Simulation summary

| compound | symmetry | case | method | remark | result |
|---|---|---|---|---|---|
| Co1 Ga1 Ni1 Sc1 | F-43m | substitutional Hf impurity at the Sc site, 1 out of 8 | r²SCAN | - | electronic density of states near the Fermi level (within about 0.4 eV) 0.316 states/eV per atom; spin polarization P close to the Fermi level 57.91 %; largest atomic spin magnetic moment 1.265 μB |
| Ba6 F1 O5 | C2/m | (010) slab, 11.6 Å thick film | r2SCAN+D3(BJ) | - | E_vac − EF 2.56 eV |
| Cu2 Mo1 Pt3 | P4/mmm | (101) slab, 10.7 Å thick film | HSE | - | E_vac − EF 5.05 eV |
| titanium monoboride | Pnma | substitutional Ga impurity at the B site, 6.25% Ga-doped | GGA-PBEsol | - | electronic density of states near the Fermi level (within about 0.4 eV) 0.540 states/eV per atom |
| Au1 Sb1 Sn2 | R3m | - | GGA-PBEsol | - | lowest q = 0 optical phonon frequency ν_opt (minus sign if imaginary) 69.90 cm-1 |
| Y2PTe | R-3m | (11-20) surface, 6.1 Å film | GAM | - | theoretical band gap 0.00 eV |
| Ca6 S3 Se1 Te2 | C2 | - | GGA-PBEsol | - | Debye temperature ΘD from the average sound velocity 338.1 K |
| Li1 Lu1 S2 | R-3m | - | HSE | - | theoretical maximum gap around the Fermi energy 2.983 eV; theoretical E_LUMO − E_HOMO 2.983 eV |
| V2 W1 | P-3m1 | (10-10) slab, 7.3 Å thick film | HSEsol | - | E_vac − EF 3.94 eV |
| Ni2 Sc1 Zr1 | Fm-3m | (110) slab, 8.9 Å thick film | optB86b-vdW | doubtful: it includes the strain energy of another functional's geometry | surface energy per unit area 1.60 J m-2 |
| PbCdSn2Se4 | Pm | neutral Sn vacancy (site 2 of 2), 32-atom cell, from the pure elements | MACE-MPA-0 (machine-learned potential) | doubtful: it includes the strain energy of another functional's geometry | formation enthalpy 0.63 eV |
| Hg2B23P10As10Sb5 | C2 | far pair | r²SCAN | doubtful: the reference from which the result counts may be unsound | defect–defect interaction energy (negative if attractive) -0.742 eV |
| zinc metagermanate ilmenite | - | substitutional Pt impurity at the Zn site, 1 out of 8 | r²SCAN | - | ΔE_sub 4.98 eV |
| Au5 Cu1 | P4/mmm | (110) slab, 6.1 Å thick film | HISS | doubtful | electronic density of states near the Fermi level (within about 0.2 eV) 0.264 states/eV per atom |
| molybdenum diphosphide | Cmc2₁ | substitutional Pd impurity at the Mo site, 1 out of 12 | r2SCAN+rVV10 | - | ΔE_sub 2.33 eV |
| Sc2Hf3ZrZn6 | I4mm | - | HSE12s | - | average volume per atom 18.5 Å3/atom |